First-principles data

BaMg2PNO8 (P3)
functional: vdW-DF3-opt2
remark: doubtful: the cell and its end members may not have kept one structure
enthalpy of mixing ΔH_mix from the P-3 end members BaMg2P2O8 and BaMg2N2O8: 15.90 meV atom⁻¹